First-principles data

[a collision-limit estimate on r²SCAN-D4//PBE0-D3(BJ)] gas-phase reaction SiH3(OtBu) → SiH3 + OtBu (remark: not checked against measurements): log10 of an upper bound on the high-pressure rate constant in s⁻¹ (200 °C) = -28.8, log10 of an upper bound on the high-pressure rate constant in s⁻¹ (300 °C) = -20.5, log10 of an upper bound on the high-pressure rate constant in s⁻¹ (400 °C) = -14.7
[a collision-limit estimate on ωB97M(2)//PBE0-D3(BJ)] gas-phase reaction SnMe3(CH2tBu) → SnMe3 + CH2tBu (remark: not checked against measurements): log10 of an upper bound on the high-pressure rate constant in s⁻¹ (200 °C) = -11.9, log10 of an upper bound on the high-pressure rate constant in s⁻¹ (300 °C) = -6.3, log10 of an upper bound on the high-pressure rate constant in s⁻¹ (400 °C) = -2.4
[a collision-limit estimate on r²SCAN-D4//PBE0-D3(BJ)] the gas-phase reaction PtCl2(cod) → PtCl2 + cod, cod: 1,5-cyclooctadiene (remark: not checked against measurements; spin-orbit coupling is treated only roughly): log10 of an upper bound on the high-pressure rate constant in s⁻¹ (200 °C) = -14.4, log10 of an upper bound on the high-pressure rate constant in s⁻¹ (300 °C) = -8.5, log10 of an upper bound on the high-pressure rate constant in s⁻¹ (400 °C) = -4.4
[a collision-limit estimate on ωB97M-V//PBE0-D3(BJ)] gas-phase reaction LaCp3(AsH3) → LaCp3 + AsH3 (remark: not checked against measurements): log10 of an upper bound on the high-pressure rate constant in s⁻¹ (200 °C) = 12.6
[a collision-limit estimate on r²SCAN-D4//PBE0-D3(BJ)] the gas-phase reaction PI → P + I (remark: not checked against measurements): log10 of an upper bound on the high-pressure rate constant in s⁻¹ (200 °C) = -10.5, log10 of an upper bound on the high-pressure rate constant in s⁻¹ (300 °C) = -6.1, log10 of an upper bound on the high-pressure rate constant in s⁻¹ (400 °C) = -3.1
[a collision-limit estimate on ωB97M(2)//PBE0-D3(BJ)] gas-phase reaction InCl2(NSi2H6) → InCl2 + NSi2H6, NSi2H6: disilylamido (remark: not checked against measurements): log10 of an upper bound on the high-pressure rate constant in s⁻¹ (200 °C) = -16.4, log10 of an upper bound on the high-pressure rate constant in s⁻¹ (300 °C) = -10.1, log10 of an upper bound on the high-pressure rate constant in s⁻¹ (400 °C) = -5.7
[a collision-limit estimate on r²SCAN-D4//PBE0-D3(BJ)] the gas-phase reaction Ti(C5Me5)(NH2)3 → Ti(C5Me5)(NH2)2 + NH2 (remark: not checked against measurements): log10 of an upper bound on the high-pressure rate constant in s⁻¹ (200 °C) = -17.4, log10 of an upper bound on the high-pressure rate constant in s⁻¹ (300 °C) = -11.1, log10 of an upper bound on the high-pressure rate constant in s⁻¹ (400 °C) = -6.7
[a collision-limit estimate on CCSD(T)//PBE0-D3(BJ)] the gas-phase reaction Te(SH)2 → Te(SH) + SH (remark: not checked against measurements): log10 of an upper bound on the high-pressure rate constant in s⁻¹ (200 °C) = -6.0, log10 of an upper bound on the high-pressure rate constant in s⁻¹ (300 °C) = -1.9, log10 of an upper bound on the high-pressure rate constant in s⁻¹ (400 °C) = 0.9
[a collision-limit estimate on ωB97M-V//PBE0-D3(BJ)] gas-phase reaction [SnBr2]2 → 2 SnBr2 (remark: not checked against measurements): log10 of an upper bound on the high-pressure rate constant in s⁻¹ (200 °C) = 7.0, log10 of an upper bound on the high-pressure rate constant in s⁻¹ (300 °C) = 9.1, log10 of an upper bound on the high-pressure rate constant in s⁻¹ (400 °C) = 10.6
[a collision-limit estimate on ωB97M-V//PBE0-D3(BJ)] gas-phase reaction SbH2(NH2) → SbH2 + NH2 (remark: not checked against measurements): log10 of an upper bound on the high-pressure rate constant in s⁻¹ (200 °C) = -10.4, log10 of an upper bound on the high-pressure rate constant in s⁻¹ (300 °C) = -5.6, log10 of an upper bound on the high-pressure rate constant in s⁻¹ (400 °C) = -2.2
[a collision-limit estimate on ωB97M-V//PBE0-D3(BJ)] gas-phase reaction AlCl(OiPr)2 → Al(OiPr)2 + Cl (remark: not checked against measurements): log10 of an upper bound on the high-pressure rate constant in s⁻¹ (200 °C) = -38.8, log10 of an upper bound on the high-pressure rate constant in s⁻¹ (300 °C) = -29.0, log10 of an upper bound on the high-pressure rate constant in s⁻¹ (400 °C) = -22.1
[a collision-limit estimate on ωB97M(2)//PBE0-D3(BJ)] the gas-phase reaction Fe(dmp)3 → Fe(dmp)2 + dmp, dmp: 3-dimethylaminopropyl (remark: not checked against measurements; a ground state's spin is unsure): log10 of an upper bound on the high-pressure rate constant in s⁻¹ (200 °C) = 5.1, log10 of an upper bound on the high-pressure rate constant in s⁻¹ (300 °C) = 8.1, log10 of an upper bound on the high-pressure rate constant in s⁻¹ (400 °C) = 10.2
[a collision-limit estimate on ωB97M-V//PBE0-D3(BJ)] the gas-phase reaction PMe2(tBu) → PMe2 + tBu (remark: not checked against measurements): log10 of an upper bound on the high-pressure rate constant in s⁻¹ (200 °C) = -10.3, log10 of an upper bound on the high-pressure rate constant in s⁻¹ (300 °C) = -5.0, log10 of an upper bound on the high-pressure rate constant in s⁻¹ (400 °C) = -1.3
[a collision-limit estimate on ωB97M-V//PBE0-D3(BJ)] gas-phase reaction [Y(NMe2)3]2 → 2 Y(NMe2)3 (remark: not checked against measurements): log10 of an upper bound on the high-pressure rate constant in s⁻¹ (200 °C) = -8.1, log10 of an upper bound on the high-pressure rate constant in s⁻¹ (300 °C) = -3.2, log10 of an upper bound on the high-pressure rate constant in s⁻¹ (400 °C) = 0.1
[a collision-limit estimate on ωB97M(2)//PBE0-D3(BJ)] gas-phase reaction ScCp2Br → ScCp2 + Br (remark: not checked against measurements): log10 of an upper bound on the high-pressure rate constant in s⁻¹ (200 °C) = -31.0, log10 of an upper bound on the high-pressure rate constant in s⁻¹ (300 °C) = -22.6, log10 of an upper bound on the high-pressure rate constant in s⁻¹ (400 °C) = -16.8
[a collision-limit estimate on r²SCAN-D4//PBE0-D3(BJ)] gas-phase reaction IrCp(CO)(OH2) → IrCp(CO) + H2O (remark: not checked against measurements; a ground state's spin is unsure): log10 of an upper bound on the high-pressure rate constant in s⁻¹ (200 °C) = 10.1, log10 of an upper bound on the high-pressure rate constant in s⁻¹ (300 °C) = 11.4, log10 of an upper bound on the high-pressure rate constant in s⁻¹ (400 °C) = 12.3